DFT results

## LiAl(CN$_2$)$_2$ (C222, no. 21)
rev-vdW-DF2 results
enthalpy of formation: -0.58 eV per atom

## Sr$_3$TeO$_4$Br$_2$ (Amm2, no. 38)
r2SCAN results
enthalpy of formation: -2.45 eV per atom